Computed values

Formula, Symmetry, Theory, Result
Zr2Pt2Zn15, R-3m, DFT-r2SCAN, Vzz(Zr) -3.58 ×10²¹ V/m²; Zr quadrupolar asymmetry parameter ηQ 0.00; magnitude of the Zr quadrupole coupling constant 15.3 MHz; highest pure quadrupole resonance frequency of zirconium 4.58 MHz
V3O5F, Amm2, r2SCAN+U, "b-axis hole mass mh,b 1.3 m₀; hole mass parallel to the c-axis 1.5 m₀"
NbFeGe, Pnma, DFT-r2SCAN, average Bader volume of Nb 14.8 Å³; average Bader volume of Fe 12.4 Å³; average Bader volume of Ge 17.0 Å³
C12H18S6, R-3, r2SCAN+rVV10, average Bader volume of C 9.1 Å³; average Bader volume of H 5.5 Å³; average Bader volume of S 26.5 Å³